Computed values

| compound | system | theory | result |
|---|---|---|---|
| gaseous In(OiPr)3⁺ | doublet, cation of: triisopropoxoindium | ωB97X-D3(BJ) | minimum center–ligand bond length r(In–O) 1.926 Å; longest In–O distance from the central atom to a ligand 2.229 Å; smallest O–In–O bond angle 94 °; largest ∠O–In–O 171 ° |
| gaseous [In(OH)3]2 | - | PBE0-D3(BJ) | shortest In-O distance, centre to ligand 1.977 Å; longest In–O coordination distance at the In center 2.138 Å; intrinsic atomic orbital (IAO) charge of the central In atom 1.40 e; net Bader charge on the In center 1.91 e; M···M distance (M = central atom) 3.312 Å |